{"compound": "clean (110) surface of InP", "system": "reaction AsH3(g) → AsH2* + H* (dissociative adsorption; AsH2 goes to the In atom and H to the P atom) at two top atoms that face each other across a trough (bare In and bare P), periodic cell with a 1.47 nm² cross section", "method": "r2SCAN+rVV10", "new As-In bond length in the product [Å]": 2.64, "new H-P bond length in the product [Å]": 1.41}